Q: What does r2SCAN give for Ta$_{Zr}$ in cesium zirconium iodide in Fm$\bar{3}$m, no. 225 (1 out of 4)?
A: The theoretical largest gap near E$_F$ is 1.547 eV and the theoretical energy gap between occupied and unoccupied states is 0.000 eV.

Q: What does r2SCAN give for Cl$_{S}$ in a sheet of WSSe (1 out of 12)?
A: The theoretical largest gap near E$_F$ is 1.654 eV and the theoretical energy gap between occupied and unoccupied states is 0.000 eV.

Q: What does r2SCAN give for Al$_{Zn}$ (site 1 of 4) in Zn$_4$MnSe$_5$ in Cm, no. 8 (1 out of 12)?
A: The theoretical largest gap near E$_F$ is 0.285 eV and the theoretical energy gap between occupied and unoccupied states is 0.285 eV.

Task: estimate the HSE06 result for Ag$_{Cd}$ in zinc-blende cadmium selenide (1 out of 16).
Answer: theoretical largest gap near E$_F$ 1.072 eV and largest atomic spin magnetic moment 0.099 μB
Measurements on undoped CdSe (sphalerite, F-43m) find a band gap of 1.7 eV (300 K, direct).